Computed values

Within M08-SO, tetragonal CO2 (carbon dioxide) (space group P42/mnm, #136) (relaxed from P41212) is found to have a calculated bandgap of 10.8 eV.
Within LDA, rhombohedral Ti4Ir2Co (space group R-3m, #166) (remark: doubtful: it includes the strain energy of another functional's geometry) is found to have a formation enthalpy of -0.6 eV/atom.